Computed values

compound, space group, system, method, remark, DOS near E_F (about ±0.2 eV) [states/eV per atom]
Mo1 Ta4, R3̄m, "(0001) surface plane, 14.1 Å film", r2SCAN+rVV10, -, 1.194
Ag4 Ca5 Pd1, P4/mmm, "(101) surface plane, 7.1 Å film", r²SCAN, -, 0.444
Au4 Pt1 Sc5, P4/mmm, "(110) surface plane, 4.7 Å film", HSE06, doubtful, 0.698
Nb2 Se3, P3m1, -, rMS-RPBEl, -, 0.457